## B4SbAs3 in P-43m
RPA@r2SCAN results
energy of mixing ΔE_mix (reference states: BAs and BSb, both in space group F-43m): 48.29 meV/atom

## B2SbAs in P-4m2
hybrid DFT (HSE06) results
remark: doubtful: it includes the strain energy of another functional's geometry
energy of mixing ΔE_mix (reference states: BAs and BSb, both in space group F-43m): 68.19 meV/atom

## B4Sb3As in P-43m
hybrid DFT (HSE06) results
remark: doubtful: it includes the strain energy of another functional's geometry
energy of mixing ΔE_mix (reference states: BAs and BSb, both in space group F-43m): 47.12 meV/atom